First-principles data

tetragonal intermetallic ScAgBi2 (P4/nmm, no. 129); r2SCAN+rVV10; permittivity at 633 nm (ε1): -3.8; permittivity at 633 nm (ε2): 24